First-principles data

Within LAK on r2SCAN geometries, an O atom (bonded to 2 Ga; 3.97 Å from the defect) at interstitial H (charge -1; as H on metal; nearest metals Zn at 1.7 Å, Zn at 1.7 Å, Zn at 2.4 Å, Zn at 3.1 Å and In at 3.1 Å) in amorphous In-Ga-Zn oxide (In:Ga:Zn = 1:3:2) (remark: such values missed their lab check; a learned potential made the glass; usually not the lowest form at this charge) is found to have an electric quadrupole coupling constant C_Q of the O-17 nucleus of 4.44 MHz.
(Li, Sc)-codoped w-ZnO with Li on 8.33% and Sc on 8.33% of cation sites (cell and ions relaxed to zero stress, single Zn40Li4Sc4O48 SQS cell) was studied in r2SCAN+rVV10, where its mass per unit volume equals 5.280 g cm⁻³, its effective polar-mode frequency perpendicular to the c-axis equals 407 cm^-1 and its effective polar phonon frequency (∥ c) equals 337 cm^-1.
An In atom (bonded to 6 O at 2.09 to 2.54 Å) in amorphous indium-gallium oxide (1:5 In:Ga) (pristine structure from quench run 1) was studied in LAK on r2SCAN geometries (remark: such values missed their lab check, which had only other elements; a learned potential made the glass; the sign means little, as η is near 1), where its quadrupole coupling constant C_Q of ¹¹⁵In equals -166 MHz.
A Hf-on-In substitution in zinc-blende InP in F-43m (q = +1, n_def = 1 × 10²⁰ cm⁻³, no scattering by free carriers) was studied in PBEsol (partly with r2SCAN force constants) + T-matrix and Boltzmann transport (remark: the same calculation in r2SCAN missed its lab check on dopants that give free carriers; the defect's scattering is probably a little low), where its lattice thermal conductivity suppression (1 − κ_L/κ_L,0) at 300 K equals 54 % and its defect-induced thermal resistivity at 300 K equals 23 m K/kW.
Within B2GP-PLYP-D3(BJ)//ωB97X-D3(BJ), the gas-phase dissociative ionization e⁻ + GeMeI3 → GeMeI2⁺ + I + 2 e⁻ (remark: not checked against measurements) is found to have a thermodynamic threshold (T = 0 K) of 9.78 eV.
the chromium–palladium neutral-atom pair in isolation (lowest state found, referenced to the free atoms) was studied in scalar-relativistic Hartree-Fock (remark: not checked against measurements), where its E_int at R = 1.2 Å equals 49.03 eV, its E_int at R = 1.3 Å equals 32.52 eV, its E_int at R = 1.4 Å equals 21.85 eV, its E_int at R = 1.5 Å equals 14.31 eV, its E_int at R = 1.6 Å equals 9.370 eV and its E_int at R = 1.8 Å equals 3.965 eV.
fluorine interstitial defect in amorphous In-Ga-Zn oxide of metal composition In:Ga:Zn = 3:1:1 (fluoride site in the -1 state, F bound to 3 In (2.23, 2.34, 2.53 Å), E_F at the CB edge, vs. ½F2) was studied in r2SCAN meta-GGA (remark: a learned potential made the glass; not checked against measurements; one site in one model), where its E_form, charge state -1 equals -2.96 eV.
Na in an interstitial position in zinc-blende GeSi (ordered model, q = +1, without phonon-carrier scattering) was studied in HSE06 (partly with r2SCAN force constants) + T-matrix and Boltzmann transport (remark: the same calculation in r2SCAN missed its lab check on dopants that give free carriers; the real, disordered material conducts heat much less well), where its κ_L at 300 K with 1 × 10¹⁷ defects/cm³ equals 133 W m-1 K-1, its phonon thermal conductivity at 300 K and a defect density of 1 × 10¹⁸ cm⁻³ equals 132 W m-1 K-1, its lattice thermal conductivity at 300 K for a defect concentration of 1 × 10¹⁹ cm⁻³ equals 124 W m-1 K-1, its 300 K lattice thermal conductivity at a defect density of 1E20 cm-3 equals 88.7 W m-1 K-1 and its k_L (300 K, defect conc. 1e21 cm⁻³) equals 41.5 W m-1 K-1.
Within transition-state theory on optB88-vdW//r2SCAN+rVV10, the reaction Mo(CO)6 → Mo(CO)5* + CO at a full inhibitor layer of benzotriazole (bound by benzotriazole + NH2* → C6H4N3* + NH3; 3.4 per nm²), less one molecule per cell, on a-Si3N4 slab terminated by NH2 (4.3 nm⁻²) and NH (4.3 nm⁻²) (1.16 nm² periodic slab, gas held at 10 Pa) (remark: not checked against measurements; its edge-sharing tetrahedra may be unusually reactive; one patch of a glass that a learned potential made; the slab has a lower form; with estimated vibrations) is found to have a log10 of the site-normalized net reaction rate in s⁻¹ at 150 °C, with competing channels neglected of -9.0, a log10 of the site-normalized net reaction rate in s⁻¹ at 250 °C, with competing channels neglected of -7.5 and a log10 of the site-normalized net reaction rate in s⁻¹ at 350 °C, with competing channels neglected of -6.4.
The reaction RuO4 → RuO4* (with its Ru=O added across a bond of the surface's Si, which opens) on amorphous SiO2 with 4.1 F per nm² (1.45 nm² cell) was studied in HSE06-D3(BJ)//r2SCAN+rVV10 (remark: not checked against measurements; one patch of a glass that a learned potential made; the product is barely a minimum; the slab has a lower form), where its ΔE_rxn (separated reactants → adsorbed products) equals 0.61 eV.
CH2CH2OH(ads) on PhEt/Ru(0001) (PhEt coverage 1.3 nm⁻²) (1.59 nm² cell, PhEt: ethylbenzene) was studied in optB88-vdW//rev-vdW-DF2 (remark: the same calculation in rev-vdW-DF2 missed its lab check on clean surfaces), where its ΔE_form with CH4, H2O and H2 gases as the energy reference equals 1.39 eV.
Within r2SCAN+rVV10, La,Al-codoped t-Hf0.5Zr0.5O2 (P42/nmc) with 3.12% La and 3.12% Al on the cation sublattice and 1.56% of O sites vacant for charge compensation (cell and ions relaxed to zero stress, single Hf15Zr15LaAlO63 SQS cell) (remark: the tetragonal cell is distorted, and is tetragonal only on average) is found to have a volume/cation of 33.31 Å^3.